HISS gives the N-for-O substitution in amorphous In-Zn oxide with 1 In to every 2 Zn (remark: a learned potential made the glass; not checked against measurements, and a related check on crystals missed; a single hole may be bound too weakly) a SD of the (+1/0) CTL over sites of 0.50 eV and a width (standard deviation) of the distribution over sites of VBM-referenced (+1/0) transition levels of 0.50 eV.

HISS predicts that low-density amorphous InGaZnO4 (5.53 g/cm³) with one O atom replaced by Cl (remark: a learned potential made the glass; not checked against measurements; some of its traps are shallow in r2SCAN, and may ionise in a larger cell) has a SD of the (+1/-1) CTL over sites of 0.10 eV.

HISS gives a-In-Ge-O (In:Ge = 5:1) containing an H_i defect (remark: a learned potential made the glass; not checked against measurements; some of its traps are shallow in r2SCAN, and may ionise in a larger cell) a SD of the (+1/-1) CTL over sites of 0.20 eV and a site-to-site variation (standard deviation) of the +1/-1 level, after any energetically favourable hop at each charge of 0.19 eV.

r2SCAN meta-GGA predicts that a-In-Ga-Zn-O (In:Ga:Zn = 4:1:1) containing an H_i defect (remark: a learned potential made the glass; not checked against measurements; the RPA puts such levels lower in energy) has a width (standard deviation) of the distribution of (+1/-1) transition levels over sites (charge -1 limited to the hydride form) of 0.17 eV.